First-principles data

Q: What does GGA-PBE give for a neutral vacant carbon site in Si$_3$CGe$_2$ (space group No. 119) (30-atom supercell)?
A: The density of states within about 0.4 eV of the Fermi level is 0.208 states/eV per atom.

Q: What does GGA-PBEsol give for substitutional gallium on the aluminum site in Heusler VMn$_2$Al (12.5% Ga doping) (remark: doubtful)?
A: The density of states within about 0.4 eV of the Fermi level is 0.692 states/eV per atom, the net spin moment of the cell is 15.83 μB and the largest spin moment on one atom is 1.321 μB.

Q: What does GGA-PBEsol give for Mn5Si3-type Y$_5$Si$_3$?
A: The density of states within about 0.4 eV of the Fermi level is 0.677 states/eV per atom.

Q: What does LDA (VWN) give for Rh$_2$Bi (space group No. 225)?
A: The density of states within about 0.4 eV of the Fermi level is 0.512 states/eV per atom.

Q: What does PBE+rVV10L give for substitutional antimony on the germanium site (site 4 of 6) in SnSiGe$_2$ (space group No. 6) (16.7% Sb doping)?
A: The density of states within about 0.4 eV of the Fermi level is 0.256 states/eV per atom.

Task: estimate the GGA-PBEsol result for Zr$_2$TaCo$_2$Si$_3$ (space group No. 36).
Answer: density of states within about 0.4 eV of the Fermi level 0.647 states/eV per atom

Task: estimate the GGA-PBE result for a neutral vacant nitrogen site in ZrTiN$_2$ (space group No. 156) (36-atom supercell).
Answer: density of states within about 0.4 eV of the Fermi level 0.347 states/eV per atom

Task: estimate the GFN1-xTB (tight binding) result for substitutional chlorine on the sulfur site (site 3 of 5) in TaMo$_3$S$_5$Se$_3$ (space group No. 6) (10% Cl doping).
Answer: density of states within about 0.4 eV of the Fermi level 0.185 states/eV per atom

Task: estimate the GGA-PBE result for I substituting for S (next to 3 Cu and 1 Ga) in CuGaS2 (space group Cm) (under -1% of biaxial strain in the (10-10) plane, 1 in 16).
Answer: density of states within about 0.4 eV of the Fermi level 0.156 states/eV per atom

Q: What does DFT-LDA give for Zn substituting for Li in LiZrSiP (space group P4/nmm) (1 in 8)?
A: The density of states within about 0.4 eV of the Fermi level is 0.215 states/eV per atom.

Q: What does PW91 give for substitutional cadmium on the silver site in Mg$_2$PdAg (space group No. 65) (biaxial ε$_∥$ = +1.2% on (110), doping level 1/8)?
A: The density of states within about 0.4 eV of the Fermi level is 0.342 states/eV per atom.

Task: estimate the GGA-PBEsol result for Nb$_4$CP$_3$ (space group No. 156).
Answer: density of states within about 0.4 eV of the Fermi level 0.489 states/eV per atom

Q: What does GGA-PBEsol give for a neutral germanium antisite on the tungsten site in W$_2$MoGeSi$_5$ (space group No. 42) (27-atom supercell)?
A: The density of states within about 0.4 eV of the Fermi level is 0.244 states/eV per atom.

Task: estimate the optB86b-vdW result for a neutral vacant zirconium site in ZrTiSi$_2$ (space group No. 26) (32-atom supercell).
Answer: density of states within about 0.4 eV of the Fermi level 0.468 states/eV per atom

Q: What does GGA-PBE give for substitutional molybdenum on the tungsten site in WTiSi$_2$ (space group No. 187) (substituted fraction x = 1/9)?
A: The density of states within about 0.4 eV of the Fermi level is 0.516 states/eV per atom.

Q: What does r²SCAN give for substitutional tantalum on the scandium site in B2 ScAg (substituted fraction x = 1/16)?
A: The density of states within about 0.4 eV of the Fermi level is 0.885 states/eV per atom.

Q: What does WC give for substitutional zirconium on the tantalum site in TaNbW$_2$ (space group No. 10) (25% Zr doping)?
A: The density of states within about 0.4 eV of the Fermi level is 0.765 states/eV per atom.

Task: estimate the r²SCAN result for a neutral nitrogen antisite on the carbon site in TiVCN (space group No. 123) (32-atom supercell).
Answer: density of states within about 0.4 eV of the Fermi level 0.500 states/eV per atom

Task: estimate the r²SCAN result for a neutral vacant indium site (site 2 of 3) in In$_3$Al$_3$N$_4$P$_2$ (space group No. 156) (36-atom supercell).
Answer: density of states within about 0.4 eV of the Fermi level 0.108 states/eV per atom

Task: estimate the DFT-LDA result for substitutional oxygen on the nitrogen site (site 2 of 6) in HfTi$_4$VN$_6$ (space group No. 156) (16.7% O doping).
Answer: density of states within about 0.4 eV of the Fermi level 0.460 states/eV per atom

Task: estimate the TPSS result for a neutral H interstitial in epsilon-Ti2N (space group P42/mnm) (24-atom cell).
Answer: density of states within about 0.4 eV of the Fermi level 0.486 states/eV per atom

Task: estimate the r²SCAN result for a neutral vacant iron site in MnP-type iron monophosphide (space group No. 62) (32-atom supercell).
Answer: density of states within about 0.4 eV of the Fermi level 0.201 states/eV per atom, spin polarisation near the Fermi level 19.52 %, net spin moment of the cell 1.578 μB and largest spin moment on one atom 1.127 μB

Task: estimate the GGA-PBEsol result for MnP-type NiSi (space group Pnma).
Answer: density of states within about 0.4 eV of the Fermi level 0.266 states/eV per atom

Task: estimate the GGA-PBEsol result for substitutional phosphorus on the nitrogen site (site 3 of 4) in WMo$_7$N$_8$ (space group No. 25) (12.5% P doping).
Answer: density of states within about 0.4 eV of the Fermi level 0.437 states/eV per atom